[LDA on r2SCAN+rVV10 geometries] freestanding (011)-oriented monoclinic Hf₀.₅Zr₀.₅O₂ (P21/c) thin film with a thickness of 8 cation layers, alternating Hf and Zr planes, 3 HF adsorbed per 38 Å² cell on each surface (remark: not checked against measurements; sensitive to the arrangement of H): size of the vacuum-level shift from one face to the other = 0.06 eV